First-principles data

formula  space group  system  method  theoretical bandgap energy [eV]
Zn3O2F2  I41md, No. 109  non-spin-polarized  hybrid DFT (HSE06)  3.27
KMgAs  P4/nmm, No. 129  -  optB86b-vdW  1.28